Simulation summary

optB86b-vdW run on SnBaTeIF [P4/nmm] finished: net magnetic moment = 0.0 μB per atom
r²SCAN run on Lu2MnHf2N5 [C2/m] finished: net magnetic moment = 0.0 μB per atom
r²SCAN+rVV10 run on orthorhombic GaLaO3 [Pnma] finished: net magnetic moment = 0.0 μB per atom
r²SCAN run on Lu6Ta3C8 [P-31m] (remark: the magnetic order is undecided) finished: net magnetic moment = 0.1 μB per atom
r²SCAN+rVV10 run on Ra2P2S6 [P31m] finished: net magnetic moment = 0.0 μB per atom
r²SCAN+rVV10 run on Ba3GeTe [Pnma] finished: net magnetic moment = 0.0 μB per atom
r²SCAN run on Na2CaNi [Cmcm] (remark: the magnetic order is undecided) finished: net magnetic moment = 0.0 μB per atom
r²SCAN+rVV10 run on RhSbS [P213] finished: net magnetic moment = 0.0 μB per atom
r²SCAN run on TlCdTi3B4 [P3m1] finished: net magnetic moment = 0.0 μB per atom
r²SCAN run on CaSrF4 [P4/mmm] finished: net magnetic moment = 0.0 μB per atom
r²SCAN run on GdCa7F16 [P-6m2] (remark: the magnetic order is undecided) finished: net magnetic moment = 0.3 μB per atom
r²SCAN run on Mo5Mg3Li2N10 [R3m] finished: net magnetic moment = 0.0 μB per atom
r²SCAN run on As2O3 [P1] finished: net magnetic moment = 0.0 μB per atom
r²SCAN+U run on V2HgO6 [C2/m] finished: net magnetic moment = 0.0 μB per atom
r²SCAN run on wurtzite-derived Zn2SbN3 finished: net magnetic moment = 0.0 μB per atom
r²SCAN run on Ga2Ir5La2 [R-3m] finished: net magnetic moment = 0.0 μB per atom
r²SCAN+U run on jarosite (KFe3S2O14H6) (remark: the magnetic order is undecided) finished: net magnetic moment = 0.2 μB per atom
r²SCAN run on Rh3CaTe6 [P-31m] finished: net magnetic moment = 0.0 μB per atom
r²SCAN+rVV10 run on LaSr2N2 [R-3m] finished: net magnetic moment = 0.0 μB per atom
r²SCAN run on ZnRh2Nb [Fm-3m] finished: net magnetic moment = 0.0 μB per atom
r²SCAN run on HfLaO3F [Pc] finished: net magnetic moment = 0.0 μB per atom
r²SCAN run on rock-salt AgCl [Fm-3m] finished: net magnetic moment = 0.0 μB per atom
r²SCAN run on IrLaK3O6 [R-3c] finished: net magnetic moment = 0.0 μB per atom
r²SCAN+rVV10 run on Zr2Ba2SeS5 [Pmc21] finished: net magnetic moment = 0.0 μB per atom
r²SCAN+rVV10 run on CsScHf3N5 [R3m] finished: net magnetic moment = 0.0 μB per atom
r²SCAN run on AlO2H [P63/mmc] finished: net magnetic moment = 0.0 μB per atom
r²SCAN run on CrFe2 [P-3m1] finished: net magnetic moment = 1.4 μB per atom
r²SCAN0 run on BeMg15O16 [Cm] finished: net magnetic moment = 0.0 μB per atom
LDA run on Ir4Zr3Si4 [Immm] finished: net magnetic moment = 0.0 μB per atom
r²SCAN run on Ni5Ta [F-43m] finished: net magnetic moment = 0.0 μB per atom
r²SCAN run on AlGa3Co8Ta4 [I4/mmm] finished: net magnetic moment = 0.5 μB per atom
PBEsol run on K5As4 [C2/m] finished: net magnetic moment = 0.0 μB per atom